DFT results

r2SCAN+rVV10 gives a surface Mo atom (bonded to 10 Mo, and to 2 C and Ru of the adsorbate; 0.2 Å above the adsorbate-free surface's top heavy atom) beside intact adsorbed RuCp2 on clean Mo(110) surface (surface coverage 0.89 nm⁻²) (remark: partly dissociated, with a bond stretched by over 18%) a d_min(Mo–Mo) of 2.64 Å, a largest bonded Mo–Mo distance of 3.21 Å, a shortest surface–adsorbate Mo–C distance of 2.19 Å, a maximum Mo–C bond distance to the adsorbate of 2.36 Å and a Mo–Ru(ads) bond length of 2.75 Å.